First-principles data

N-doped Σ11 (113)[1-10] symmetric tilt grain boundary in fcc Cu, solute concentration at the boundary of 1 atom/0.85 nm²
functional: PBEsol
remark: the same calculation in r2SCAN missed its lab check
segregation energy from an interstitial site in bulk Cu (negative if bound) (most stable site): -0.63 eV